DFT results

According to r²SCAN+D3(BJ)-ATM, Na4CuPdF8 (space group #2) ((001) biaxial strain, ε = -1.2%) has a magnetic moment of 0.07 Bohr magnetons per atom. According to LDA, PbCd4S4Se (space group #119) has an a of 4.165 Å, a unit cell dimension c of 30.12 Å, a D_calc of 5.492 g/cm³ and a ⟨dNN⟩ of 2.537 Å. According to PET-OMat-S (machine-learned potential), a sheet of Sn2GeSe6 (+6% biaxial strain in its plane) has a lowest Γ-point phonon frequency excluding acoustic modes (imaginary reported as negative) of 56.13 cm⁻¹. At the MACE-MPA-0 (machine-learned potential) level, PtCo2Ni (space group #123) shows a lowest Γ-point phonon frequency excluding acoustic modes (imaginary reported as negative) of 112.7 cm⁻¹. According to PBEsol, W3Ni (space group #221) (remark: doubtful) has a GH of 90.28 GPa, a Hill-averaged Young's modulus of 245.9 GPa, an elastic modulus C11 of 345.8 GPa, an elastic modulus C12 of 272.8 GPa, a νH of 0.362 and a polycrystalline longitudinal sound velocity of 4.875 km/s. According to PET-OMAD-S (machine-learned potential), MgGaAlO4 (space group Imma) (+3% biaxial strain in the (001) plane) has a strain-induced change in total energy of 11.56 meV per atom and a mean in-plane stress (negative in compression) of 5.738 GPa. At the PBEsol level, SnSi6C7 (space group #160) ((0001) biaxial strain, ε = -2%) (remark: doubtful: the gap is so narrow that the bands may be inverted) shows a direction-averaged hole mass mh (harmonic mean) of 0.605 m₀. At the LDA (VWN) level, Ru4Co (space group #164) shows a magnetic moment of 0.27 Bohr magnetons per atom. According to PBEsol, InScN2 (space group P3m1) has an a of 3.536 Å, a unit cell dimension c of 5.460 Å, a D_calc of 5.274 g/cm³, a ⟨dNN⟩ of 2.111 Å, a shortest N nearest-neighbour distance of 2.094 Å and a longest N bond length in the first coordination shell of 2.179 Å. According to PBEsol, Pb7S4Se3 (space group #166) has an a of 4.230 Å, a unit cell dimension c of 72.52 Å, a D_calc of 8.050 g/cm³, a ⟨dNN⟩ of 2.979 Å, a shortest S nearest-neighbour distance of 2.956 Å and a longest S bond length in the first coordination shell of 2.960 Å. At the PBE level, ZrPbSi2O8 (space group Pmmm) (at 7.5 GPa) shows an a of 2.999 Å, a b of 6.488 Å, a unit cell dimension c of 6.608 Å, a D_calc of 6.234 g/cm³, a ⟨dNN⟩ of 1.893 Å and a shortest Pb nearest-neighbour distance of 2.015 Å. According to rev-vdW-DF2, SnGe3Br8 (space group P-6m2) has a formation enthalpy of -0.71 eV per atom.